First-principles data

gaseous SbMe3, name: trimethylantimony by G0W0@ωB97X-D3(BJ)//ωB97X-D3(BJ) (remark: not checked against measurements) => electron binding energy of occupied level 2, numbered downward from the highest with degenerate levels taken together 10.6 eV, electron binding energy of occupied level 3, numbered downward from the highest with degenerate levels taken together 13.8 eV, electron binding energy of occupied level 4, numbered downward from the highest with degenerate levels taken together 14.3 eV, electron binding energy of occupied level 5, numbered downward from the highest with degenerate levels taken together 14.6 eV, electron binding energy of occupied level 6, numbered downward from the highest with degenerate levels taken together 16.4 eV, electron binding energy of occupied level 7, numbered downward from the highest with degenerate levels taken together 21.9 eV
gaseous ZnCl(OMe), name: chloro(methoxo)zinc by G0W0@ωB97X-D3(BJ)//ωB97X-D3(BJ) (remark: not checked against measurements) => electron binding energy of occupied level 2, numbered downward from the highest with degenerate levels taken together 10.9 eV, electron binding energy of occupied level 3, numbered downward from the highest with degenerate levels taken together 11.9 eV, electron binding energy of occupied level 4, numbered downward from the highest with degenerate levels taken together 13.3 eV, electron binding energy of occupied level 5, numbered downward from the highest with degenerate levels taken together 14.7 eV, electron binding energy of occupied level 6, numbered downward from the highest with degenerate levels taken together 15.4 eV, electron binding energy of occupied level 7, numbered downward from the highest with degenerate levels taken together 15.6 eV